Computed values

r²SCAN+rVV10 predicts that orthorhombic Sc₂FeRuIn₂ (space group No. 38) (+3.6% axial strain in the [100] direction) has an E_strained − E_unstrained of 11.77 meV per atom and a σ (uniaxial, tension positive) of 5.983 GPa.